First-principles data

## O vacancy near the interface of amorphous Al2O3 on one-layer MoS2, interface 2, depth 6.3 Å into a-Al2O3, 3 aluminum neighbors
TASK results
remark: one site in one model; one charge is only metastable; includes a wider rearrangement of the stack; not converged with the cell's size; an unsure charge correction; the same calculation in HSE06 missed its lab check
Fermi level at the +1/0 charge-state crossover, relative to the monolayer MoS2 VBM: 2.21 eV

## interstitial hydrogen near the interface between amorphous SiO2 and monolayer MoS2, 0.4 Å into monolayer MoS2 from interface 2, bonded to 1 O in charge state +1 and to 1 S in charge state -1
HSE06+D3(BJ) results
remark: one site in one model; a metastable level; includes a wider rearrangement of the stack; this method missed its lab check
Fermi level at the +1/0 charge-state crossover, relative to the monolayer MoS2 VBM: 1.93 eV
E_CBM(monolayer MoS2) − ε(+1/0): 0.19 eV
thermodynamic charge-state transition energy (+1/0) measured from the valence band top of amorphous SiO2: 4.71 eV
conduction band minimum of amorphous SiO2 minus the (+1/0) charge transition level: 2.76 eV

## a Mo vacancy near the interface of amorphous HfO2 on monolayer MoS2, 3.1 Å into the monolayer MoS2 from interface 2, at a site bonded to 6 S
HSE06+D3(BJ) results
remark: one site in one model; the carrier is trapped on other atoms nearby; not converged with the cell's size; a broken-symmetry spin state; this method missed its lab check
Fermi level at the +2/+1 charge-state crossover, relative to the monolayer MoS2 VBM: 0.81 eV
E_CBM(monolayer MoS2) − ε(+2/+1): 1.31 eV
thermodynamic charge-state transition energy (+2/+1) measured from the valence band top of amorphous HfO2: 1.73 eV
conduction band minimum of amorphous HfO2 minus the (+2/+1) charge transition level: 3.83 eV